First-principles data

When Fe3Pd3PtNi2 (Cm) is calculated with OFR2 (remark: doubtful: it includes the strain energy of another functional's geometry), the energy relative to the composition-weighted average of Fe₃Pt₄Ni₂ and Fe₃Pd₄Ni₂ in their C2/m forms is 0.011 meV atom⁻¹.